DFT results

Crystal  Space group  Case  Functional  Remark  Result  experiment
Mn₂VS₃  Cmcm  -  r2SCAN+rVV10  -  formation enthalpy -1.17 eV/atom  -
CoAlB  Amm2  -  r²SCAN  -  total magnetic moment per atom 0.00 μ_B/atom  -
lanthanum dialuminide  I4₁/amd  -  r²SCAN  -  formation enthalpy -0.51 eV/atom  LaAl2 (Fd-3m): formation enthalpy -36 kcal/mol (298 K)
Hg₄Po₃Te(120) surface  Pm  -  r2SCAN+rVV10  perhaps lowered by a distortion  specific surface energy 0.21 J/m²  -
MnRu₃As₈  P2/m  -  r²SCAN  -  G-modulus 98 GPa; Young's modulus 238 GPa  -
Co₈Pd  I4/mmm  compare: mixture  LDA  -  volume in the local-density approximation 10.60 A^3/atom; formation energy in the local density approximation 0.056 eV/atom; largest atomic magnetic moment in the local density approximation 1.65 μ_B  -
Ag₂ZrTiN₂S₂  Pm  -  r2SCANh  -  calculated Eg 1.72 eV  -
SiO2  I-42d  (310) surface, another cut  r²SCAN  perhaps lowered by a distortion  specific surface energy 1.38 J/m²  SiO2 (amorphous): mean surface energy 0.26 J/m² (296 K, total surface energy (enthalpy), heat of solution)
CaZnHf2N4  Cm  -  r²SCAN  -  V/N 12.5 A^3/atom  -
Hg₂SiSF₆(331) surface  Fd3̄m  -  r²SCAN  perhaps lowered by a distortion  specific surface energy 0.09 J/m²  -
Cs3Sb2Br6Cl3  P-3m1  (01-12) surface  r2SCAN+rVV10  -  specific surface energy 0.19 J/m²  -
Mn₈Si  P2₁/m  -  r²SCAN  -  formation enthalpy -0.09 eV/atom  -